Crystal & Space group & System & Theory & Result \\
\hline
trigonal Zn₆Pt₃Ba₂ & P31m, trigonal & neutral Hᵢ, 33-atom supercell, elemental reference states & r²SCAN & energy of formation -0.34 eV \\
trigonal Zn₆Se₅Te (101̄0) surface & P31m, trigonal & 18.1 Å slab & PBEsol+D3 & EA 4.07 eV \\